r2SCAN gives C substituting for Si at the coincidence interface of tetragonal MoSi₂(110) with O-terminated α-quartz SiO₂(0001) (site of lowest segregation energy, one solute atom per 1.59 nm², near-coincidence match of 9:7 surface cells, in-plane rotation 19°, misfit accommodated by straining SiO₂ 4.4% and 4%) (remark: an idealized interface, with no sites tried inside the SiO2; the partner has distorted) a smallest C-Mo spacing around the C solute of 1.91 Å, a Bader charge of the C solute of -1.19 e and a volume of the Voronoi polyhedron around the C solute of 16.0 Å³.